DFT results

r2SCAN+rVV10 predicts that CsTe4Se2 (space group P1) has a calculated density of 5.07 g/cm^3, an E_hull (compound itself excluded from the hull) of 56 meV/atom and a cohesive energy of 2.65 eV per atom.

DFT-r2SCAN predicts that Hf2ZrGe2 (space group P4/mbm) has a magnetic moment of 0.00 μB per atom.